{"formula": "FeMn₃Ge₄", "sg": "R3, rhombohedral", "xc": "PBEsol", "net spin moment [μ_B/atom]": 0.90}
{"formula": "Al₂Pt₉Ge", "sg": "P3̄m1, trigonal", "xc": "r²SCAN", "mean atomic volume [A^3/atom]": 14.9}